Calculated properties

We ran DFT (r2SCAN) on a Ga atom (bonded to 4 O; 3.27 Å from the defect) at interstitial H (charge -1; as H on metal; nearest metals Zn at 1.7 Å, In at 1.8 Å, Zn at 2.9 Å, In at 3.2 Å and Ga at 3.3 Å) in amorphous InGaZnO4 of low density (4.75 g/cm³) (remark: not checked against measurements; a learned potential made the glass; usually not the lowest form at this charge; without the cell's charged background, about 0.2 eV higher per unit of positive charge; with the core hole its sign may differ) and found that its initial-state Ga 1s binding-energy shift (relative to its element's mean in the defect-free film) is -0.37 eV and its initial-state Ga 1s binding-energy shift (relative to the same atom without the defect) is -0.46 eV.
We ran DFT (r2SCAN) on a Ga atom (bonded to 4 O; 2.39 Å from the defect) at an O vacancy holding two H (charge +2; as one H on metal and a hydroxyl; the missing O was bonded to 3 Ga; nearest metals Ga at 1.8 Å, Ga at 1.8 Å, Ga at 2.6 Å, Ga at 3.1 Å and Ga at 3.5 Å) in amorphous Ga2O3 (remark: not checked against measurements; a learned potential made the glass; without the cell's charged background, about 0.2 eV higher per unit of positive charge; with the core hole its sign may differ) and found that its initial-state Ga 1s binding-energy shift (relative to its element's mean in the defect-free film) is 0.63 eV and its initial-state Ga 1s binding-energy shift (relative to the same atom without the defect) is 0.44 eV.